[r²SCAN+rVV10] LiY3MgAs4 [R3m], temperature: 300: lattice contribution to the c-axis thermal conductivity at room temperature from Boltzmann transport theory at the r2SCAN level = 8.87 W/m·K
[DFT (r2SCAN)] triclinic CuAl3SiAs4Te [P1]: magnetic moment per atom = 0.00 Bohr magnetons per atom
[DFT (r2SCAN)] LiPdPtSb [P4/nmm]: formation enthalpy = -0.56 eV/atom
[the Boltzmann equation for a metal (r²SCAN, scaled by Ziman's formula, with PBEsol's spin-orbit correction)] RhSn [Pnma]: phonon contribution to the resistivity at 77 K from Ziman's formula with the r2SCAN functional and any spin-orbit coupling (SOC) correction = 3.42 μΩ cm